La2Zn6Si3 (P-62m) was studied in r²SCAN, where its ħω_p equals 1.36 eV, its square root of the mean-square Fermi velocity equals 3.62 ×10⁵ m/s, its product of resistivity and mean free path equals 114 ×10⁻¹⁶ Ω m², its ωp,min equals 1.23 eV, its max. plasma freq. equals 1.58 eV and its product of resistivity and electron mean free path along the most favourable axis equals 93.5 ×10⁻¹⁶ Ω m².
Within r²SCAN+SOC, full-Heusler Pd2MnSn is found to have a palladium orbital moment m_orb for S ∥ a of 0.005 Bohr magnetons and a manganese orbital moment m_orb for S ∥ a of 0.007 Bohr magnetons.
Ca2MnAlO6 (P21/c) was studied in r²SCAN+U, where its Mn atomic magnetic moment μ(Mn) equals 2.46 Bohr magnetons.
Sc4MgPtCu2 (R-3m) was studied in r²SCAN, where its theoretical electronic band gap equals 0.0 eV.
Nb6CoRu5 (C2/m) was studied in r²SCAN, where its Nb 4d contribution to N(EF) in states per eV per Nb atom equals 0.95, its Co 3d contribution to N(EF) in states per eV per Co atom equals 0.50 and its Ru 4d contribution to N(EF) in states per eV per Ru atom equals 0.65.
Zr2TaIr3 (Immm) was studied in r²SCAN, where its ħω_p equals 3.85 eV, its square root of the mean-square Fermi velocity equals 5.66 ×10⁵ m/s, its product of resistivity and mean free path equals 19.5 ×10⁻¹⁶ Ω m², its ωp,min equals 2.06 eV, its max. plasma freq. equals 5.36 eV and its product of resistivity and electron mean free path along the most favourable axis equals 10.5 ×10⁻¹⁶ Ω m².
The 193Ir Mössbauer spectrum of Cr2Co3Ir3 (Amm2) was studied in r²SCAN, where its average isomer shift relative to Ir metal equals 1.10 mm/s.
Within r²SCAN, Pd3Ag (Imm2) is found to have an electric field gradient Vzz at Ag of 1.93 ×10²¹ V/m² and an EFG asymmetry parameter η at the Ag site of 0.24.